First-principles data

When SnSi9 (R3m) is calculated with PET-MAD-S 1.6 (machine-learned potential), the Hill shear modulus is 48.76 GPa, the Hill Young's modulus EH is 121.5 GPa, the ν (Hill average) is 0.246, the empirically estimated Vickers hardness is 7.362 GPa, the longitudinal wave velocity of the polycrystalline aggregate is 7.096 km/s and the vt (polycrystal) is 4.118 km/s. We ran PET-MAD-S 1.6+D3(BJ) (machine-learned potential) on Hf2ZrS2Se4 (Cm) and found that its Hill shear modulus is 21.38 GPa, its Hill Young's modulus EH is 52.90 GPa and its ν (Hill average) is 0.237. When CaF2-type PtIn2 is calculated with PET-OMat-S (machine-learned potential), the Hill shear modulus is 22.58 GPa, the Hill Young's modulus EH is 62.32 GPa, the C11 is 112.7 GPa, the C12 is 73.48 GPa and the C44 is 24.83 GPa. When Se (P3121) is calculated with PET-OMAD-S+D3(BJ) (machine-learned potential), the Hill shear modulus is 14.74 GPa, the Hill Young's modulus EH is 39.71 GPa and the ν (Hill average) is 0.347. Measurements on it find a shear modulus of 9 GPa, a Young's modulus of 24 GPa and a Poisson's ratio of 0.27 (from measured elastic constants, ultrasonic). When Y2AlN3 (I4/mmm) is calculated with GGA-PBEsol, the Hill shear modulus is 120.3 GPa, the Hill Young's modulus EH is 290.9 GPa, the C11 is 326.8 GPa, the C12 is 66.20 GPa and the C13 is 97.70 GPa. We ran EAM (force field) on W4CoAl7 (Imm2) (remark: doubtful: it relaxed to a cell whose proportions differ from the given one's by over 8%) and found that its Hill shear modulus is 26.99 GPa and its Hill Young's modulus EH is 73.69 GPa. We ran PET-OMAD-S (machine-learned potential) on AlGa3P3N (R3m) and found that its Hill shear modulus is 54.34 GPa, its Hill Young's modulus EH is 137.2 GPa, its C11 is 173.9 GPa, its C12 is 56.85 GPa, its C13 is 52.17 GPa and its C33 is 197.6 GPa. When Sc3BSn (Pm-3m) (at the lattice parameters of Sc3BPb) is calculated with GGA-PBE, the Hill shear modulus is 66.02 GPa, the Hill Young's modulus EH is 154.1 GPa, the C11 is 183.0 GPa, the C12 is 24.29 GPa, the C44 is 58.38 GPa and the ν (Hill average) is 0.167.